When the recoil ejection of O from the surface of initially bare Cu(111), then modified (added O: 1.5 per nm²) (kick along the outward normal to the O atom, which has 3 O-Cu bonds to the surface and is outermost, 0.66 nm² cell at 0 K) is calculated with DFT-r2SCAN, the mean length of its O-Cu bonds to the surface before the kick is 1.88 Å, the Bader partial charge on the recoil oxygen atom before it is kicked is -0.99 e and the average Bader charge on the bonded Cu neighbours prior to recoil is 0.25 e.